According to HSE06-D3(BJ)//r²SCAN+rVV10, the reaction Hf* + 4 F* + 2 SiI4(g) → HfF2I2(g) + 2 SiFI3(g) at the added Hf atom (originally bonded to 6 F) on (100) HfF4 with one additional HfF4 unit (in-plane supercell area: 1.52 nm2) (remark: r2SCAN+rVV10 missed its lab check on which materials etch) has an overall reaction energy per removed atom of 1.39 eV. According to DFT (r2SCAN), the Be_Ga–Si_Ga complex in zinc-blende gallium(III) arsenide (in the q = 0 charge state) has a ⟨q_Bader⟩ over 2 Ga atoms at 5.2 Å from the defect centre of 0.66 e, a Q_Ga (Bader, single atom at r = 5.3 Å from the defect centre) of 0.66 e, a Q_Ga (Bader, single atom at r = 5.9 Å from the defect centre) of 0.66 e and a Q_Ga (Bader, single atom at r = 6.0 Å from the defect centre) of 0.67 e. According to DFT (LDA), a WGe2N4 homobilayer, layers parallel, sliding from AbBcBbA BcCaCcB into AbBcBbA CaAbAaC stacking (site order: bottom to top, uppercase = anion) (remark: not checked against measurements; the LDA lacks long-range dispersion) has an interlayer binding energy of 10.78 meV/Å^2. At the rev-vdW-DF2//r²SCAN+rVV10 level, the reaction Zr* + 4 F* + Hdmae(g) → ZrF3(dmae)(g) + HF(g) (dmae = 2-dimethylaminoethoxide) at the added Zr atom (originally bonded to 6 F) on β-phase ZrF4(100) with a single added ZrF4 unit (in-plane supercell area: 1.54 nm2) (remark: r2SCAN+rVV10 missed its lab check on which materials etch) shows an overall reaction energy per removed atom of 1.14 eV.